Computed values

| formula | space group | system | theory | remark | result | measured |
|---|---|---|---|---|---|---|
| Ru10CuRh5Pt4 | P3m1 | far pair | SG4 | - | average DOS within approximately ±0.4 eV of the Fermi level 1.141 states/eV per atom | - |
| rhombohedral I2 Rb1 Tl1 | R3m | Pb-for-Tl substitution, 1 in 7 | HSE06 | doubtful | calculated energy gap between occupied and unoccupied states 0.803 eV; maximum spin magnetic moment on a single atom 0.501 μ_B | - |
| monoclinic Ag2 O3 S1 | P21/c | (0 0 1) surface plane, 9.4 Å film | mTASK | - | VBM depth below vacuum 5.57 eV | - |
| rhombohedral Ni4 Pd1 Pt2 | R3m | (11-20) surface plane, 6.6 Å film | PBEsol | - | average DOS within approximately ±0.2 eV of the Fermi level 1.702 states/eV per atom; spin polarization near EF -60.08 %; maximum spin magnetic moment on a single atom 0.902 μ_B | - |
| trigonal Cl6 Cs2 Pu1 | P-3m1 | - | MS1 | doubtful | calculated maximum gap around the Fermi energy 0.659 eV | - |
| Nb3Mo3SnGe | R3 | In substituting for Sn, 1 in 4 | r2SCAN | - | a 7.229 Å; lattice constant c 8.876 Å; mean distance between the dopant and its 12 nearest neighbours 2.871 Å; relative change in volume per atom 0.072 % | - |
| AgCuAsO4 | I-4 | Pb substituting for Ag, 1 in 4 | PBEsol | - | cell spin magnetic moment 3 μ_B; maximum spin magnetic moment on a single atom 0.466 μ_B | - |
| 4H-AgI | P63mc | freestanding sheet, 1 layer | HSE06+D3 | - | calculated Eg 3.16 eV | bulk AgI (cubic): band gap = 2.8 eV |
| orthorhombic Ag1 Cu3 Ru2 | Amm2 | (1 1 0) surface plane, 4.4 Å film | PBEsol | - | surface energy σ 1.47 J/m2 | - |
| orthorhombic N3 Sc1 Ti2 | Immm | - | PET-MAD-S 1.6 (machine-learned potential) | - | mean atomic volume 10.1 Å^3/atom | - |
| Pt4LiCu11 | Pmmm | middle pair | r2SCAN | - | average DOS within approximately ±0.4 eV of the Fermi level 0.419 states/eV per atom; pair interaction energy E_int (negative values indicate attraction) 0.086 eV | - |
| monoclinic Ba1 O11 Ti5 | P21/c | neutral vacancy on the Ti sublattice (site 3 of 5), 68-atom cell | LDA | - | calculated maximum gap around the Fermi energy 1.953 eV; calculated energy gap between occupied and unoccupied states 0.081 eV | - |
| monoclinic Au2 Pd1 Zn6 | C2/m | (0 0 1) surface plane, 7.8 Å film | HSE06 | doubtful | work function Φ 4.50 eV | - |
| tetragonal Al3 Ir2 Mn1 | P4/mmm | (1 1 0) surface plane, 8.3 Å film | HSE06 | - | average DOS within approximately ±0.2 eV of the Fermi level 0.350 states/eV per atom; spin polarization near EF -17.49 %; maximum spin magnetic moment on a single atom 4.403 μ_B | - |
| trigonal Co5 Cu5 Ru2 | P3m1 | Ni-for-Cu substitution (site 3 of 5), 20% Ni | PBEsol | - | average DOS within approximately ±0.4 eV of the Fermi level 1.006 states/eV per atom; spin polarization near EF -18.67 %; cell spin magnetic moment 6.889 μ_B; maximum spin magnetic moment on a single atom 1.669 μ_B | - |
| Sc3O | R-3c | (10-10) surface, 6.4 Å film | LDA | - | average DOS within approximately ±0.2 eV of the Fermi level 1.226 states/eV per atom | - |
| FeAl3Si2 | Pbcn | Zn substituting for Si, 1 in 8 | PBEsol | doubtful: the average over energy may be far from the value at the Fermi level itself, and can even change the other way | average DOS within approximately ±0.4 eV of the Fermi level 0.311 states/eV per atom | - |
| tetragonal Al6 Au2 Ba2 Si3 | I4mm | - | r2SCAN | - | a 4.415 Å; lattice constant c 27.70 Å | - |
| monoclinic La3 Pt2 Si4 | C2/m | neutral La-on-Pt antisite defect, 27-atom cell, from the pure elements | OFR2 | doubtful: it includes the strain energy of another functional's geometry | formation energy E_f 3.52 eV | - |
| hexagonal Hf5 Ir3 | P63/mcm | Au-for-Ir substitution, 8.33% Au | r²SCAN+SOC | - | average DOS within approximately ±0.4 eV of the Fermi level 0.807 states/eV per atom | - |
| monoclinic Fe1 Os1 Ru2 Ta12 | Cm | - | HSE06 | - | average DOS within approximately ±0.4 eV of the Fermi level 0.468 states/eV per atom; mixing energy relative to Ta6FeRu and Ta6OsRu in the C2/m structure 0.414 meV per atom | - |
| trigonal Ca2 Sn1 Te3 | P-3m1 | (11-20) surface plane, 11.1 Å film | LAK | - | VBM depth below vacuum 4.14 eV | - |
| hexagonal Se2 Te1 Zn3 | P63mc | S-for-Te substitution, 25% S | RS-DDH | - | calculated maximum gap around the Fermi energy 1.269 eV; calculated energy gap between occupied and unoccupied states 1.269 eV | - |
| tetragonal Ge3 Pd4 Si1 Sr2 | P-4m2 | neutral vacancy on the Sr sublattice, 30-atom cell | PBEsol | - | average DOS within approximately ±0.4 eV of the Fermi level 0.525 states/eV per atom | - |
| orthorhombic N3 W1 Y1 | Ama2 | (1 0 0) surface plane, 7.5 Å film | HSE06 | - | avg. NN distance rNN 1.901 Å; film thickness measured between the outermost atomic centers 5.899 Å; smallest interatomic separation 1.740 Å | - |
| TiRhZn | Cmcm | - | PET-OMat-S (machine-learned potential) | - | isotropic shear modulus μ (Hill approximation) 55.92 GPa; Hill-averaged Young's modulus 149.3 GPa; isotropic Poisson ratio (VRH) 0.335; polycrystalline longitudinal sound velocity 5.336 km s⁻¹; shear sound speed (polycrystalline) 2.656 km s⁻¹; θD^el 359.1 K | - |
| orthorhombic BeSiN2 | Pna21 | Ag-for-Si substitution, 1 in 8 | r2SCAN | doubtful: the cell isn't fully relaxed | calculated maximum gap around the Fermi energy 4.197 eV; calculated energy gap between occupied and unoccupied states 0.759 eV | - |
| tetragonal Cu1 Pd12 Sn3 | P4/mmm | neutral Cu-on-Pd antisite defect (site 2 of 5), 32-atom cell, from the pure elements | PBEsol | - | formation energy E_f 0.36 eV | - |
| tetragonal Ni1 Ru1 Sn2 Ta2 | I-42d | - | PBEsol | - | calculated Eg 0.31 eV | - |
| hexagonal S2 Ti1 | P63mc | freestanding sheet, 1 layer | optPBE-vdW | - | VBM depth below vacuum 6.01 eV | - |
| NbAu2 | P6/mmm | (10-10) surface, 8.0 Å film | TASK | - | work function Φ 4.97 eV | - |
| RhPt2Ni2Al5 | - | (110) film, about 8 Å thick (on the ordered crystal's own axes), with Ir for the outermost Pt | PBEsol | - | avg. NN distance rNN 2.487 Å; thickness d from the bottommost to the topmost atom 6.772 Å; substituent–host NN distance in the slab 2.473 Å | - |